DFT results

Task: estimate the HSE06 result for AlGa$_{3}$P$_{2}$As$_{2}$ (P$\bar{1}$, No. 2).
Answer: hole effective mass (harmonic mean over directions) 0.237 m_e and ΔE$_{mix}$ vs. P21/m Ga$_{2}$PAs and P21/m Al$_{2}$PAs -5.388 meV/atom

Task: estimate the r²SCAN result for ZnCd$_{2}$Hg$_{2}$Se$_{2}$Te$_{3}$ (Cm, No. 8).
Answer: hole effective mass (harmonic mean over directions) 0.107 m_e and ΔE$_{mix}$ vs. Cm Cd$_{3}$Hg$_{2}$Se$_{2}$Te$_{3}$ and Cm Zn$_{3}$Hg$_{2}$Se$_{2}$Te$_{3}$ 3.240 meV/atom

Task: estimate the r²SCAN result for Ga$_{3}$AlBAs$_{5}$ (Cm, No. 8).
Answer: hole effective mass (harmonic mean over directions) 0.164 m_e

Task: estimate the r2SCAN+D3(BJ) result for a 2D slab of Ga$_{4}$Se$_{3}$S (C2/m, No. 12) (1L) (remark: doubtful).
Answer: hole effective mass (harmonic mean over directions) 3.008 m_e

Q: What does SCAN+rVV10 give for Tl2ZnSnS4 (C2)?
A: The hole effective mass (harmonic mean over directions) is 0.718 m_e.

Q: What does PBEsol give for BeSiAs$_{2}$ (Pmn2$_{1}$, No. 31) (remark: doubtful)?
A: The hole effective mass (harmonic mean over directions) is 0.406 m_e.

Task: estimate the HSE06 result for BeZnSi$_{2}$As$_{4}$ (I$\bar{4}$, No. 82).
Answer: hole effective mass (harmonic mean over directions) 0.225 m_e

Q: What does r²SCAN give for K2PbSn2Se4 (C2/m) (remark: doubtful)?
A: The hole effective mass (harmonic mean over directions) is 0.318 m_e.

Q: What does LDA give for RbSc$_{5}$Te$_{8}$ (C2/m, No. 12) (remark: doubtful: the gap is so narrow that the bands may be inverted)?
A: The hole effective mass (harmonic mean over directions) is 0.218 m_e.

Task: estimate the optB86b-vdW result for CsPbCl$_{2}$Br (P4/mbm, No. 127).
Answer: hole effective mass (harmonic mean over directions) 0.267 m_e

Q: What does PBEsol give for Sr$_{2}$Mg$_{3}$CdSb$_{2}$Bi$_{2}$ (Cm, No. 8)?
A: The hole effective mass (harmonic mean over directions) is 0.152 m_e and the ΔE$_{mix}$ vs. P3m1 SrMg$_{2}$SbBi and P3m1 SrCd$_{2}$SbBi is -2.671 meV/atom.

Q: What does r²SCAN give for GaAl$_{3}$P$_{2}$Sb$_{2}$ (Cm, No. 8) (remark: doubtful)?
A: The hole effective mass (harmonic mean over directions) is 0.232 m_e.

Q: What does HLE16 give for Mg$_{2}$Cd$_{3}$S$_{4}$Se (Imm2, No. 44) (remark: doubtful)?
A: The hole effective mass (harmonic mean over directions) is 1.201 m_e.

Task: estimate the r²SCAN result for Fr$_{9}$BiSb$_{2}$ (Immm, No. 71) (remark: doubtful).
Answer: hole effective mass (harmonic mean over directions) 0.699 m_e

Task: estimate the optB88-vdW result for RbBrF$_{2}$ (R$\bar{3}$m, No. 166).
Answer: hole effective mass (harmonic mean over directions) 2.872 m_e

Q: What does HSE12s give for Rb$_{5}$H$_{3}$Cl$_{2}$ (C2/m, No. 12) (remark: doubtful)?
A: The hole effective mass (harmonic mean over directions) is 3.473 m_e.

Q: What does rVV10 give for a 2D slab of In$_{2}$SiS$_{2}$Se (P$\bar{1}$, No. 2) (1L) (remark: doubtful)?
A: The hole effective mass (harmonic mean over directions) is 2.375 m_e.

Task: estimate the SOGGA result for a sheet of V2MnBr6 (C2/m) (2 layers) (remark: not the ground state; doubtful: the gap is so narrow that the bands may be inverted).
Answer: hole effective mass (harmonic mean over directions) 4.095 m_e

Q: What does PBEsol give for YScInN$_{3}$ (P4/nmm, No. 129)?
A: The hole effective mass (harmonic mean over directions) is 0.380 m_e, the Hill shear modulus is 118.3 GPa, the Hill-averaged Young's modulus is 291.1 GPa, the second-order elastic constant C$_{11}$ is 344.9 GPa and the second-order elastic constant C$_{12}$ is 77.99 GPa.

Task: estimate the HSE06 result for K2CdGeSe2S2 (C2) (remark: doubtful).
Answer: hole effective mass (harmonic mean over directions) 0.865 m_e

Q: What does vdW-DF-C09 give for Ba3SrTa2O9 (P-3m1) (remark: doubtful: the result may have an error that comes from the set-up or the analysis)?
A: The hole effective mass (harmonic mean over directions) is 1.556 m_e.

Task: estimate the SG4 result for Al$_{6}$AsN$_{5}$ (P31m, No. 157) (remark: doubtful).
Answer: hole effective mass (harmonic mean over directions) 1.565 m_e

Q: What does r2SCAN+D3(BJ) give for Sc2CF2 (P-3m1) (remark: doubtful)?
A: The hole effective mass (harmonic mean over directions) is 1.083 m_e.

Q: What does GAM give for Ba3CaS4 (Cmmm)?
A: The hole effective mass (harmonic mean over directions) is 0.645 m_e, the Hill shear modulus is 25.74 GPa, the Hill-averaged Young's modulus is 64.25 GPa, the maximum zone-centre vibrational frequency of the computational cell is 246.2 cm-1, the ν$_{VRH}$ is 0.248 and the isotropic aggregate V$_{P}$ is 4.481 km/s.

Task: estimate the rVV10 result for HBiSe$_{2}$O$_{6}$ (Cmc2$_{1}$, No. 36).
Answer: hole effective mass (harmonic mean over directions) 1.963 m_e

Task: estimate the PBEsol result for BaPb4TeS4 (Imm2).
Answer: hole effective mass (harmonic mean over directions) 0.136 m_e

Task: estimate the rev-vdW-DF2 result for Ge$_{2}$BiSbS$_{2}$Te$_{3}$ (Cm, No. 8).
Answer: hole effective mass (harmonic mean over directions) 0.416 m_e and ΔE$_{mix}$ vs. R3m Ge$_{2}$Bi$_{2}$S$_{2}$Te$_{3}$ and R3m Ge$_{2}$Sb$_{2}$S$_{2}$Te$_{3}$ -0.862 meV/atom

Task: estimate the PBEsol result for RuAsSe (P2$_{1}$, No. 4).
Answer: hole effective mass (harmonic mean over directions) 0.783 m_e, Hill shear modulus 97.61 GPa, Hill-averaged Young's modulus 241.7 GPa, ν$_{VRH}$ 0.238 and isotropic aggregate V$_{P}$ 5.905 km/s

Q: What does PBEsol give for dicalcium aluminate (Ca$_{2}$Al$_{2}$O$_{5}$) (Ima2, No. 46) (remark: doubtful)?
A: The hole effective mass (harmonic mean over directions) is 1.282 m_e.

Q: What does r²SCAN give for InAl$_{3}$P$_{2}$Sb$_{2}$ (Cm, No. 8)?
A: The hole effective mass (harmonic mean over directions) is 0.235 m_e, the Hill shear modulus is 36.26 GPa, the Hill-averaged Young's modulus is 91.63 GPa, the ν$_{VRH}$ is 0.264, the empirically predicted hardness H$_{V}$ is 5.475 GPa and the isotropic aggregate V$_{P}$ is 5.318 km/s.

Q: What does SOGGA give for wolframite-type gallium tantalate (P2/c, No. 13) (remark: doubtful)?
A: The hole effective mass (harmonic mean over directions) is 2.075 m_e.

Q: What does HSEsol give for HgHI (P1, No. 1) (remark: doubtful)?
A: The hole effective mass (harmonic mean over directions) is 3.199 m_e.